Computed values

Within Boltzmann equation in r²SCAN+rVV10, Rb2Ge2Se5 (space group C2/c) (temperature: 200) is found to have a mean lattice thermal conductivity at 200 K by the Boltzmann equation in r2SCAN of 0.31 W/(m K), a lattice thermal conductivity in its worst direction at 200 K by the Boltzmann equation in r2SCAN of 0.26 W/(m K), a ratio of the best direction's lattice thermal conductivity to the worst's at 200 K by the Boltzmann equation in r2SCAN of 1.60, a mean width of the phonons, as a share of their frequency, at 200 K by the Boltzmann equation in r2SCAN of 3.2 % and a share of the lattice thermal conductivity that is tunnelling between modes at 200 K by the Boltzmann equation in r2SCAN of 41 %.